Computed values

GGA-PBE run on orthorhombic IrPdSi2 (space group Pmn2_1, #31), (100) surface, 3.5 Å thick film finished: calculated band gap = 0.00 eV
HSE06@PBE run on monoclinic SiS2 (silicon(IV) sulfide) (space group P2_1/c, #14), ultrathin sheet, 2L finished: calculated band gap = 4.28 eV
GGA-PBEsol run on Al5In3Ga2As10 (space group Pm) finished: calculated band gap = 0.54 eV
HSE06@PBE run on ZrO2 (space group P42/nmc), (100) surface, 5.4 Å film finished: calculated band gap = 4.41 eV [measured: bulk ZrO2 (tetragonal, P42/nmc): band gap = 5.8 eV]
DFT-LDA run on AlN (aluminium nitride), ultrathin sheet finished: calculated band gap = 3.60 eV
LDA+U run on HfZrTi2O8 (space group P-4m2) finished: calculated band gap = 2.69 eV
HSEsol run on orthorhombic In2TeS (space group Pmn2_1, #31), (100) surface, 8.5 Å thick film finished: calculated band gap = 1.82 eV
GGA-PBEsol run on monoclinic AlInB4N3P3 (space group Cm, #8) finished: calculated band gap = 0.00 eV
HSE06@PBE run on rhombohedral CdZnSeTe (space group R3m, #160), (11-20) surface, 4.4 Å thick film finished: calculated band gap = 2.82 eV
HSE06+D3(BJ) run on BiSbTe3 (space group R3m), sheet, 3 layers finished: calculated band gap = 0.56 eV
SCAN run on CsInI2 (space group P-3m1) finished: calculated band gap = 2.68 eV
HSE06@PBE run on InGaAlAs3, film, in (11-20) orientation,, roughly 8 angstroms thick, using the ordered phase's crystallographic axes, outermost arsenic atoms replaced by antimony finished: calculated band gap = 1.57 eV
DFT-LDA run on Pd3Zn (space group P63/mmc), (0001) surface, 6.8 Å film finished: calculated band gap = 0.00 eV
PBE+D3(BJ) run on In2GaN3 (space group P3m1), (11-20) surface, 3.4 Å film finished: calculated band gap = 1.36 eV
DFT-LDA run on PtSeTe (space group P3m1), sheet, 2 layers finished: calculated band gap = 0.00 eV
GGA-PBE run on orthorhombic NbW3C4 (space group Imm2, #44), (100) surface, 5.9 Å thick film finished: calculated band gap = 0.00 eV